DFT results

According to DFT-LDA, the (001) GeSiO₄ surface (#4) (7.0 Å thick layer) (remark: doubtful: it includes the strain energy of another functional's geometry) has an E_surf of 1.80 J/m2. According to PET-MAD-S 1.6 (machine-learned potential), the (010) Al₆NbHf surface (#12) (5.8 Å thick layer) has an E_surf of 1.99 J/m2. According to PET-OMat-S (machine-learned potential), the (010) Pb₂SnSiCGe₃ surface (#38) (12.4 Å thick layer) has an E_surf of 0.63 J/m2. At the SevenNet-l3i5 (machine-learned potential) level, the (010) NbLaBa₂O₆ surface (#12) (9.2 Å thick layer) shows an E_surf of 0.99 J/m2. According to DFT-LDA, the (0001) InGaO₃ surface (#148) (14.1 Å thick layer) (remark: doubtful: it includes the strain energy of another functional's geometry) has an E_surf of 1.42 J/m2. According to MACE-MPA-0 (machine-learned potential), the (110) Ni₂GeSi surface (#25) (9.0 Å thick layer) has an E_surf of 0.80 J/m2. According to GGA-PBE, the (010) MoWC surface (#33) (12.2 Å thick layer) has an E_surf of 3.07 J/m2. At the MACE-MPA-0 (machine-learned potential) level, the (100) NiPdGe₂ surface (#31) (5.3 Å thick layer) shows an E_surf of 1.15 J/m2. According to GGA-PBEsol, the (100) RuC₂ surface (#59) (3.8 Å thick layer) has an E_surf of 3.46 J/m2. According to GGA-PBEsol, the (010) Co₂Fe₃ surface (#69) (7.9 Å thick layer) has an E_surf of 2.68 J/m2. At the GGA-PBE level, the (001) InSc₄N₅ surface (#87) (4.5 Å thick layer) shows an E_surf of 1.01 J/m2. At the PET-OMat-S (machine-learned potential) level, the (100) ZrOSe surface (#129) (3.6 Å thick layer) shows an E_surf of 0.30 J/m2. According to PET-OMat-S (machine-learned potential), the (001) surface of MoCo2B4 (Immm) (18.6 Å film) has an E_surf of 2.28 J/m2. According to GGA-PBE, the (110) surface of Na2Te (Fm-3m) (10.4 Å film) has an E_surf of 0.27 J/m2. According to GGA-PBEsol, the (110) TiHfGe₂Si₂ surface (#22) (8.7 Å thick layer) (remark: doubtful: it includes the strain energy of another functional's geometry) has an E_surf of 2.05 J/m2. According to WC, the (101̄0) hcp iridium surface (11.8 Å thick layer) (remark: doubtful: it includes the strain energy of another functional's geometry) has an E_surf of 2.65 J/m2. At the PET-OMAD-S (machine-learned potential) level, the (100) In₃PAsSb surface (#44) (10.9 Å thick layer) shows an E_surf of 0.50 J/m2. At the GGA-PBEsol level, the (001) SbTe₂I surface (#51) (5.7 Å thick layer) shows an E_surf of 0.28 J/m2. At the SevenNet-0 (machine-learned potential) level, the (100) indium antimonide surface (#44) (11.2 Å thick layer) shows an E_surf of 0.19 J/m2. According to PET-OMat-S (machine-learned potential), the (101̄0) Al₃Pt₂ surface (#164) (3.7 Å thick layer) has an E_surf of 1.80 J/m2. According to SevenNet-0 (machine-learned potential), the (101̄0) Mn₃CrTe₄ surface (#164) (7.1 Å thick layer) (remark: not the ground state) has an E_surf of 0.33 J/m2. According to GGA-PBEsol, the (010) surface of GaAl4Sb5 (Imm2) (10.9 Å film) has an E_surf of 0.64 J/m2. At the GGA-PBEsol level, the (101̄0) Ti₂Zr surface (#191) (8.1 Å thick layer) shows an E_surf of 2.24 J/m2. According to DFT-LDA, the (001) ε-FeSi-type nickel monosilicide surface (6.7 Å thick layer) (remark: doubtful: it includes the strain energy of another functional's geometry) has an E_surf of 1.41 J/m2. According to GGA-PBEsol, the (112̄0) rhombohedral germanium telluride surface (16.9 Å thick layer) (remark: doubtful: it includes the strain energy of another functional's geometry) has an E_surf of 0.47 J/m2. At the SevenNet-l3i5 (machine-learned potential) level, the (110) body-centered cubic niobium surface (9.2 Å thick layer) shows an E_surf of 1.89 J/m2. When Nb (Im-3m) is measured, the mean surface energy is 2.1 J/m² (high temperature, printed temperature unit doubtful). According to GGA-PBEsol, the (001) rock-salt lithium chloride surface (15.4 Å thick layer) has an E_surf of 0.17 J/m2. At the DFT-LDA level, the (100) surface of TiPtSi2 (Pmn21) (7.1 Å film) (remark: doubtful: it includes the strain energy of another functional's geometry) shows an E_surf of 1.67 J/m2. At the PET-OMAD-S (machine-learned potential) level, the (100) surface of epsilon-Ag3Sn (Pmmn) (7.3 Å film) shows an E_surf of 0.77 J/m2. According to GGA-PBEsol, the (112̄0) palladium(II) selenide surface (#194) (5.7 Å thick layer) has an E_surf of 0.64 J/m2. At the GGA-PBE level, the (100) BiAgSCl₂ surface (#63) (8.0 Å thick layer) shows an E_surf of 0.21 J/m2. According to PBE+D3(BJ), the (112̄0) GaBAsSb surface (#160) (5.7 Å thick layer) (remark: doubtful: it includes the strain energy of another functional's geometry) has an E_surf of 1.00 J/m2.